When tetragonal PdFr2F5 [P4/mmm] (-1% biaxial strain in the (001) plane) is calculated with DFT (PBEsol), the computed band gap is 0.00 eV.

We ran TASK on orthorhombic WYO4 [Cmmm] (-1.5% biaxial strain in the (010) plane) and found that its computed band gap is 0.00 eV.